Computed values

With DFT-PBE, we obtain for monoclinic ordered Ge$_{1.5}$Si$_{1.5}$N$_4$ (#5) ([010], [001] shear strain component = +4.5%) an effective mass of electrons of 0.41 m_e. With DFT (LDA), we obtain for Be2Zn2S3Se (P3m1) a reciprocal of the direction-averaged inverse hole effective mass of 0.484 m_e.